{"compound": "neptunium diboride", "space_group": "#191", "system": "neutral Np vacancy (VNp), 24-atom cell, B-rich", "method": "DFT-HSE06", "remark": "doubtful: it includes the strain energy of another functional's geometry", "formation energy [eV]": 2.71}
{"compound": "ordered Hf0.75Zr0.25O2", "space_group": "#6", "system": "neutral Zr vacancy (VZr), 48-atom cell, from the pure elements", "method": "MACE-MPA-0 (machine-learned potential)", "formation energy [eV]": 14.51}
{"compound": "Sc2Zr3Zn2", "space_group": "#160", "system": "neutral Zn vacancy (VZn) (next to 6 Sc, 3 Zn and 2 Zr), 28-atom cell, from the pure elements", "method": "DFT-PBEsol", "formation energy [eV]": 2.02}
{"compound": "Nb3TiC2Ge2", "space_group": "P3m1", "system": "neutral C interstitial, 32-atom cell, from the pure elements", "method": "DFT-PBEsol", "formation energy [eV]": 1.45}
{"compound": "MgTiPtPd", "space_group": "#216", "system": "neutral Pt vacancy (VPt), 32-atom cell, from the pure elements", "method": "DFT-PBEsol", "formation energy [eV]": 2.45}
{"compound": "Ba3RuCu2O9", "space_group": "#164", "system": "neutral Cu vacancy (VCu), 30-atom cell, from the pure elements", "method": "DFT-PBEsol", "remark": "doubtful", "formation energy [eV]": 2.79}
{"compound": "CaCoMnGe2", "space_group": "#119", "system": "neutral Co vacancy (VCo), 25-atom cell, from the pure elements", "method": "DFT-PBEsol", "formation energy [eV]": 1.50}
{"compound": "Pb4S3Se", "space_group": "Fmm2", "system": "neutral Se-on-Pb antisite (next to 4 S and 2 Se), 32-atom cell, from the pure elements", "method": "SevenNet-l3i5 (machine-learned potential)", "formation energy [eV]": 2.12}
{"compound": "SrPtPoO6", "space_group": "P312", "system": "neutral Po interstitial, 27-atom cell, from the pure elements", "method": "DFT-PBEsol", "formation energy [eV]": 1.69}
{"compound": "K2TiWN4", "space_group": "#82", "system": "neutral N vacancy (VN), 40-atom cell, from the pure elements", "method": "DFT-HSE06", "remark": "doubtful: it includes the strain energy of another functional's geometry", "formation energy [eV]": 3.00}
{"compound": "PdNi7Ge2Si6", "space_group": "#6", "system": "neutral antisite Ge on the Ni sublattice (GeNi) (next to 2 Ni, 2 Pd and 6 Si), 32-atom cell, from the pure elements", "method": "MACE-MPA-0 (machine-learned potential)", "formation energy [eV]": 2.53}
{"compound": "AgNi5Se8", "space_group": "#119", "system": "neutral antisite Se on the Ni sublattice (SeNi) (4-fold site), 28-atom cell, from the pure elements", "method": "PET-OMat-S (machine-learned potential)", "formation energy [eV]": 1.28}
{"compound": "ordered InTe0.5Se0.5", "space_group": "#166", "system": "neutral Te vacancy (VTe), 28-atom cell, from the pure elements", "method": "DFT (LDA)", "remark": "doubtful: it includes the strain energy of another functional's geometry", "formation energy [eV]": 1.73}
{"compound": "Ga7P6As", "space_group": "Cm", "system": "neutral P vacancy (site 6 of 6), 28-atom cell, from the pure elements", "method": "PET-OMat-S+D3(BJ) (machine-learned potential)", "formation energy [eV]": 3.11}
{"compound": "TaNb2AsP2", "space_group": "#44", "system": "neutral As interstitial (As_{i}), 48-atom cell, from the pure elements", "method": "DFT-HSE06", "remark": "doubtful: it includes the strain energy of another functional's geometry", "formation energy [eV]": 4.58}
{"compound": "Ca3Ga4Al2", "space_group": "C2/m", "system": "neutral Ca vacancy (12-fold site), 27-atom cell, from the pure elements", "method": "DFT (LDA)", "remark": "doubtful: it includes the strain energy of another functional's geometry", "formation energy [eV]": 2.80}
{"compound": "Ag5Pb2O6", "space_group": "#162", "system": "neutral O interstitial (O_{i}), 39-atom cell, from the pure elements", "method": "DFT-PBEsol", "formation energy [eV]": 0.95}
{"compound": "Pb3SnS4", "space_group": "#25", "system": "neutral antisite Pb on the S sublattice (PbS) (site 2 of 3), 32-atom cell, from the pure elements", "method": "DFT-PBEsol", "remark": "doubtful", "formation energy [eV]": 2.56}
{"compound": "VTiTaO6", "space_group": "P42nm", "system": "neutral Ti-on-V antisite, 36-atom cell, from the pure elements", "method": "r2SCAN+D3(BJ)", "formation energy [eV]": -1.66}
{"compound": "YCoF5", "space_group": "C2/c", "system": "neutral Co-on-Y antisite, 28-atom cell, from the pure elements", "method": "DFT (LDA)", "formation energy [eV]": 10.08}
{"compound": "ordered Sn0.0625Ge0.1875Si0.75", "space_group": "#8", "system": "neutral Si vacancy (VSi) (site 3 of 12), 48-atom cell, from the pure elements", "method": "PET-OMat-S (machine-learned potential)", "formation energy [eV]": 3.28}
{"compound": "Sr3Zn8Ga3", "space_group": "#2", "system": "neutral Zn vacancy (VZn) (6-fold site), 28-atom cell, from the pure elements", "method": "SevenNet-0 (machine-learned potential)", "formation energy [eV]": 0.57}
{"compound": "Sc2IrCo3", "space_group": "R-3m", "system": "neutral Sc-on-Ir antisite, 24-atom cell, from the pure elements", "method": "DFT-PBEsol", "formation energy [eV]": 2.29}
{"compound": "CdHg3S2Te2", "space_group": "#38", "system": "neutral antisite Hg on the Cd sublattice (HgCd), 32-atom cell, from the pure elements", "method": "PBEsol+D3", "remark": "doubtful: it includes the strain energy of another functional's geometry", "formation energy [eV]": 0.51}